Within DFT (r2SCAN), a Zn atom (bonded to 4 O; 2.23 Å from the defect) at an O vacancy holding one H (charge -1; as H on metal; the missing O was bonded to 2 In, 1 Ga and 1 Zn; nearest metals In at 1.6 Å, In at 2.0 Å, Zn at 2.2 Å, Ga at 3.3 Å and Ga at 3.4 Å) in InGaZnO4 (amorphous) (remark: not checked against measurements; a learned potential made the glass; metals trap two of the electrons, and in HSE06 such forms are almost never as stable as charge +1; without the cell's charged background, about 0.2 eV higher per unit of positive charge; with the core hole its sign may differ) is found to have a Zn 1s XPS binding energy shift (initial-state approximation) referenced to the mean of all Zn sites in the defect-free film of 0.05 eV and a Zn 1s BE shift (initial state only, same atom, defective minus pristine) of 0.27 eV.